Simulation summary

We ran a collision-limit estimate on PBE0-D3(BJ) on the gas-phase reaction Ti(OH)(OMe)3 → Ti(OMe)3 + OH (remark: not checked against measurements) and found that its log₁₀ of the upper-bound high-pressure-limit rate coefficient in s⁻¹ at 200 °C is -27.7, its log₁₀ of the upper-bound high-pressure-limit rate coefficient in s⁻¹ at 300 °C is -19.5 and its log₁₀ of the upper-bound high-pressure-limit rate coefficient in s⁻¹ at 400 °C is -13.8.
When the gas-phase reaction Ge(CF3)Cl3 → Ge(CF3)Cl2 + Cl is calculated with a collision-limit estimate on ωB97M(2)//PBE0-D3(BJ) (remark: not checked against measurements), the log₁₀ of the upper-bound high-pressure-limit rate coefficient in s⁻¹ at 200 °C is -24.8, the log₁₀ of the upper-bound high-pressure-limit rate coefficient in s⁻¹ at 300 °C is -17.4 and the log₁₀ of the upper-bound high-pressure-limit rate coefficient in s⁻¹ at 400 °C is -12.2.
We ran a collision-limit estimate on r2SCAN-D4//PBE0-D3(BJ) on the gas-phase reaction SnH2(NCMe) → SnH2 + MeCN (NCMe: acetonitrile) (remark: not checked against measurements) and found that its log₁₀ of the upper-bound high-pressure-limit rate coefficient in s⁻¹ at 200 °C is 8.8, its log₁₀ of the upper-bound high-pressure-limit rate coefficient in s⁻¹ at 300 °C is 10.2 and its log₁₀ of the upper-bound high-pressure-limit rate coefficient in s⁻¹ at 400 °C is 11.1.
When the gas-phase reaction [GaPh3]2 → 2 GaPh3 is calculated with a collision-limit estimate on ωB97M(2)//PBE0-D3(BJ) (remark: not checked against measurements; the dimer is a loose pair; at the collision or kT/h limit), the log₁₀ of the upper-bound high-pressure-limit rate coefficient in s⁻¹ at 200 °C is 13.0.
We ran a collision-limit estimate on ωB97M(2)//PBE0-D3(BJ) on the gas-phase reaction FeCpH(CO)2 → FeCpH(CO) + CO (remark: not checked against measurements; far from the other functionals) and found that its log₁₀ of the upper-bound high-pressure-limit rate coefficient in s⁻¹ at 200 °C is -16.1, its log₁₀ of the upper-bound high-pressure-limit rate coefficient in s⁻¹ at 300 °C is -9.9 and its log₁₀ of the upper-bound high-pressure-limit rate coefficient in s⁻¹ at 400 °C is -5.5.
When the gas-phase reaction Si(OH)(OtBu)3 → Si(OH)(OtBu)2 + OtBu is calculated with a collision-limit estimate on r2SCAN-D4//PBE0-D3(BJ) (remark: not checked against measurements), the log₁₀ of the upper-bound high-pressure-limit rate coefficient in s⁻¹ at 200 °C is -33.0, the log₁₀ of the upper-bound high-pressure-limit rate coefficient in s⁻¹ at 300 °C is -23.5 and the log₁₀ of the upper-bound high-pressure-limit rate coefficient in s⁻¹ at 400 °C is -16.9.
We ran a collision-limit estimate on PBE0-D3(BJ) on the gas-phase reaction CoCp(C4H6) → Co(C4H6) + Cp (C4H6: butadiene) (remark: not checked against measurements; a ground state's spin is unsure) and found that its log₁₀ of the upper-bound high-pressure-limit rate coefficient in s⁻¹ at 200 °C is -18.8, its log₁₀ of the upper-bound high-pressure-limit rate coefficient in s⁻¹ at 300 °C is -11.8 and its log₁₀ of the upper-bound high-pressure-limit rate coefficient in s⁻¹ at 400 °C is -6.9.
We ran a collision-limit estimate on CCSD(T)//PBE0-D3(BJ) on the gas-phase reaction ZnH(CF3) → ZnH + CF3 (remark: not checked against measurements) and found that its log₁₀ of the upper-bound high-pressure-limit rate coefficient in s⁻¹ at 200 °C is -17.4, its log₁₀ of the upper-bound high-pressure-limit rate coefficient in s⁻¹ at 300 °C is -11.3 and its log₁₀ of the upper-bound high-pressure-limit rate coefficient in s⁻¹ at 400 °C is -7.1.
When the gas-phase reaction GeH3(NEt2) → GeH2(NEt2) + H is calculated with a collision-limit estimate on ωB97M-V//PBE0-D3(BJ) (remark: not checked against measurements), the log₁₀ of the upper-bound high-pressure-limit rate coefficient in s⁻¹ at 200 °C is -19.5, the log₁₀ of the upper-bound high-pressure-limit rate coefficient in s⁻¹ at 300 °C is -13.2 and the log₁₀ of the upper-bound high-pressure-limit rate coefficient in s⁻¹ at 400 °C is -8.7.
We ran a collision-limit estimate on r2SCAN-D4//PBE0-D3(BJ) on the gas-phase reaction SiPhCl3 → SiCl3 + Ph (remark: not checked against measurements) and found that its log₁₀ of the upper-bound high-pressure-limit rate coefficient in s⁻¹ at 200 °C is -23.8, its log₁₀ of the upper-bound high-pressure-limit rate coefficient in s⁻¹ at 300 °C is -16.2 and its log₁₀ of the upper-bound high-pressure-limit rate coefficient in s⁻¹ at 400 °C is -11.0.
When the gas-phase reaction Ta(NH2)5 → Ta(NH2)4 + NH2 is calculated with a collision-limit estimate on CCSD(T)//PBE0-D3(BJ) (remark: not checked against measurements), the log₁₀ of the upper-bound high-pressure-limit rate coefficient in s⁻¹ at 200 °C is -20.4, the log₁₀ of the upper-bound high-pressure-limit rate coefficient in s⁻¹ at 300 °C is -13.7 and the log₁₀ of the upper-bound high-pressure-limit rate coefficient in s⁻¹ at 400 °C is -9.0.
We ran a collision-limit estimate on r2SCAN-D4//PBE0-D3(BJ) on the gas-phase reaction SnCl3I → SnCl2I + Cl (remark: not checked against measurements) and found that its log₁₀ of the upper-bound high-pressure-limit rate coefficient in s⁻¹ at 200 °C is -19.1, its log₁₀ of the upper-bound high-pressure-limit rate coefficient in s⁻¹ at 300 °C is -12.7 and its log₁₀ of the upper-bound high-pressure-limit rate coefficient in s⁻¹ at 400 °C is -8.2.
We ran a collision-limit estimate on ωB97M-V//PBE0-D3(BJ) on the gas-phase reaction SnMe4 → SnMe3 + Me (remark: not checked against measurements) and found that its log₁₀ of the upper-bound high-pressure-limit rate coefficient in s⁻¹ at 200 °C is -13.7, its log₁₀ of the upper-bound high-pressure-limit rate coefficient in s⁻¹ at 300 °C is -8.0 and its log₁₀ of the upper-bound high-pressure-limit rate coefficient in s⁻¹ at 400 °C is -4.1.
We ran a collision-limit estimate on ωB97M-V//PBE0-D3(BJ) on the gas-phase reaction GeCl3(NiPr2) → GeCl3 + NiPr2 (remark: not checked against measurements) and found that its log₁₀ of the upper-bound high-pressure-limit rate coefficient in s⁻¹ at 200 °C is -12.1, its log₁₀ of the upper-bound high-pressure-limit rate coefficient in s⁻¹ at 300 °C is -6.5 and its log₁₀ of the upper-bound high-pressure-limit rate coefficient in s⁻¹ at 400 °C is -2.6.
We ran a collision-limit estimate on CCSD(T)//PBE0-D3(BJ) on the gas-phase reaction Pt(CO)3(NMe3) → Pt(CO)2(NMe3) + CO (remark: not checked against measurements; at the collision or kT/h limit) and found that its log₁₀ of the upper-bound high-pressure-limit rate coefficient in s⁻¹ at 300 °C is 13.1 and its log₁₀ of the upper-bound high-pressure-limit rate coefficient in s⁻¹ at 400 °C is 13.1.
We ran a collision-limit estimate on ωB97M(2)//PBE0-D3(BJ) on the gas-phase reaction MoI3 → MoI2 + I (remark: not checked against measurements) and found that its log₁₀ of the upper-bound high-pressure-limit rate coefficient in s⁻¹ at 200 °C is -11.4, its log₁₀ of the upper-bound high-pressure-limit rate coefficient in s⁻¹ at 300 °C is -6.4 and its log₁₀ of the upper-bound high-pressure-limit rate coefficient in s⁻¹ at 400 °C is -2.9.